Formula, Symmetry, Case, observed, Method, Remark, Result
2H-YCuO2, P6_3/mmc, -, -, r2SCAN meta-GGA, -, "lowest ω_opt(Γ) (< 0 if imaginary) 37.09 1/cm; lattice thermal conductivity (κ_xx + κ_yy + κ_zz)/3 at 300 K 20.74 W/mK; κ_L (⊥ c, 300 K) 17.94 W/mK; c-axis phonon thermal conductivity κ_ph at T = 300 K 26.35 W/mK; κ_l,avg (300 K, no isotope scattering) 21.08 W/mK"
In4AlAs3Sb2, R3m, -, -, TM, -, density of states within about 0.2 eV of the Fermi energy 0.035 states/eV per atom
SnCd3SSe3, R3m, -, -, MS0, -, formation energy -0.44 eV atom⁻¹
Ti2Rh, I4/mmm, -2% strain applied along the [001] axis, -, mBEEF, -, density of states within about 0.2 eV of the Fermi energy 0.433 states/eV per atom; average band velocity magnitude at E_F 4.187 10⁵ m/s; ΔE vs. the undeformed cell 4.702 meV atom⁻¹; stress along the uniaxial loading direction (positive for tension) -4.280 GPa
Ga4B2As3Sb3, P3m1, "biaxial ε_∥ = +1.5%, (0001) plane", -, N12, -, lowest ω_opt(Γ) (< 0 if imaginary) 36.18 1/cm
Pd2Sn3, P-3m1, -, -, DFT (PBEsol), -, bulk modulus K 95 GPa
BaCoAsO6, P312, in the BaRhAsO6 lattice, -, MACE-MPA-0+D3(BJ) (machine-learned potential), without LO-TO splitting, top zone-centre optical mode 556 1/cm
Ta2O5, Cmmm, +2.4% biaxial strain in the (010) plane, unstrained Ta2O5 (phase not stated): band gap 4.2 eV (300 K), r2SCAN meta-GGA, -, calculated band gap E_g 2.45 eV
MgPd5As, P4/mmm, -, -, r2SCAN meta-GGA, -, V/N 15.7 Å³/atom
K4HClBr2, P2/m, "biaxial ε_∥ = +2.25%, (001) plane", -, DFT (PBEsol), without LO-TO splitting, top zone-centre optical mode 456 1/cm
Sr2PdPt, R3m, -, -, PET-MAD-S 1.6 (machine-learned potential), -, lowest ω_opt(Γ) (< 0 if imaginary) 74.71 1/cm
ordered PtSe1.2Te0.8, P3m1, P = 1 GPa, -, optB86b-vdW, -, density of states within about 0.4 eV of the Fermi energy 0.340 states/eV per atom
Cu3Sc3SiSe8, P-4, -2.4% biaxial strain in the (001) plane, -, HSE06 hybrid DFT, -, calculated band gap E_g 2.25 eV
Ca4N2ClI, R-3m, -2.4% biaxial strain in the (11-20) plane, -, DD-RSH-CAM+SOC, -, calculated band gap E_g 3.76 eV
PdGeTe4, P2/m, -, -, r²SCAN+rVV10, -, calculated density 7.174 g/cm^3; average nearest-neighbour interatomic distance 2.718 Å; unit cell dimension a 6.450 Å; unit-cell edge length b 4.018 Å; unit-cell parameter c 6.754 Å; β (conventional cell) 114.3 degrees
Sr2SnSiGe, Pm, -, -, HSE06 hybrid DFT, -, V/N 27.9 Å³/atom
MgTiCu4, F-43m, -, -, DFT (PBEsol), without LO-TO splitting, top zone-centre optical mode 347 1/cm
Cu5Ag, P-6m2, -, -, r2SCAN meta-GGA, -, electron-phonon resistivity at 300 K 2.9 micro-ohm cm
InAl2BSb4, Amm2, -, -, PET-MAD-S 1.6 (machine-learned potential), -, G_VRH 31.22 GPa; polycrystalline Young's modulus (Hill) 78.55 GPa; Hill-averaged Poisson ratio 0.258; calculated Vickers hardness (empirical relation) 4.714 GPa; longitudinal acoustic velocity (polycrystalline average) 4.374 km s⁻¹; aggregate shear-wave velocity V_S 2.498 km s⁻¹
PbCd2S3, Imm2, +3% strain applied along the [001] axis, -, HSE06 hybrid DFT, -, calculated direct band gap 2.656 eV
HfTi2S2Se4, P3m1, -, -, r²SCAN+rVV10, -, density of states within about 0.2 eV of the Fermi energy 0.149 states/eV per atom
HfTaNbC2, Imm2, "biaxial ε_∥ = -1%, (001) plane", -, MS-PBEl, -, density of states within about 0.2 eV of the Fermi energy 0.278 states/eV per atom
RuPSe, P2_1/c, "biaxial ε_∥ = +1.5%, (001) plane", -, r2SCAN meta-GGA, -, distance from P to its farthest first-shell neighbor 2.427 Å; ε_zz (z normal to the (001) plane) -0.608 %
ordered In0.5Ga0.5, P2_1/m, -, -, HSE06 hybrid DFT, -, density of states within about 0.2 eV of the Fermi energy 0.348 states/eV per atom; average band velocity magnitude at E_F 13.68 10⁵ m/s
Cd6S3Se2Te, P31m, -, -, PET-OMat-S (machine-learned potential), -, bulk modulus K 46 GPa
GdPt5Al2, I4/mmm, -, -, optB86b-vdW+U, -, V/N 16.0 Å³/atom
K4H3F, I4/mmm, P = 3 GPa, -, r²SCAN+D3(BJ), -, lowest ω_opt(Γ) (< 0 if imaginary) 79.39 1/cm; direction-averaged optical dielectric constant 2.497; directionally averaged long-wavelength refractive index 1.580; optical birefringence (extraordinary minus ordinary) -0.004
Li2HgSiS3Se, Cm, -, -, HSE06 hybrid DFT, without LO-TO splitting, top zone-centre optical mode 530 1/cm
Ca4AlGa3O10, Fmm2, -, -, HSE06 hybrid DFT, -, calculated band gap E_g 4.41 eV
RbKNaSb, P6_3mc, -, -, HSE06 hybrid DFT, -, lowest ω_opt(Γ) (< 0 if imaginary) 37.34 1/cm
LaAgSb, P-6m2, -, -, DFT (PBEsol), -, density of states within about 0.2 eV of the Fermi energy 0.790 states/eV per atom; average band velocity magnitude at E_F 3.301 10⁵ m/s; G_VRH 42.08 GPa; polycrystalline Young's modulus (Hill) 106.1 GPa; direction-averaged Drude plasma frequency 3.252 eV; intraband plasma frequency ω_p (E ∥ ab) 3.244 eV
CsNaSn2Sb2, P-3m1, -, -, WC, without LO-TO splitting, top zone-centre optical mode 145 1/cm